{"compound": "TiWB2", "space_group": "Pmc21", "system": "neutral B interstitial, 32-atom cell", "method": "mBEEF", "density of states within about 0.4 eV of the Fermi level [states/eV per atom]": 0.222}
{"compound": "AgGa6Sn", "space_group": "P4/mmm", "method": "LDA", "density of states within about 0.4 eV of the Fermi level [states/eV per atom]": 0.370}